Calculated properties

| crystal | symmetry | method | result |
|---|---|---|---|
| orthorhombic mercuric oxide | - | r²SCAN+D3(BJ) | lowest optical phonon at the zone centre (negative if imaginary) 36.28 cm⁻¹ |
| CaHfPt<sub>2</sub>Al | No. 119 | PET-OMAD-S (machine-learned potential) | lowest optical phonon at the zone centre (negative if imaginary) 89.45 cm⁻¹ |
| CrB-type YGe | - | DFT (LDA) | lowest optical phonon at the zone centre (negative if imaginary) 109.6 cm⁻¹ |
| tantalum monosulfide | No. 109 | DFT-r2SCAN | lowest optical phonon at the zone centre (negative if imaginary) 115.0 cm⁻¹; resistivity from phonons at 300 K (in the basal plane) 34.43 μΩ cm; resistivity from phonons at 300 K (along c) 77.66 μΩ cm; electron-phonon coupling constant λ 1.015; electrons' mean free path at 300 K 2.878 nm |